1. amorphous SiO₂ with 4.1 OH/nm², band of the symmetric C-H stretch of CH2 bonded to C and N (the higher in wavenumber of 2 such; one mode per cell) at the reacting site before the step (O)2Hf(NEtMe)2* + H2O → (O)2Hf(NEtMe)(OH)* + HNEtMe (earlier: Hf(NEtMe)4 binds at O-H and loses NEtMe as HNEtMe, then the grafted group loses NEtMe as HNEtMe to another O-H), 1.5 nm² cell: r2SCAN+rVV10 (remark: not checked against measurements; one small patch, and a learned potential made the glass) infrared intensity (per cell, field normal to the surface) 7.2 km/mol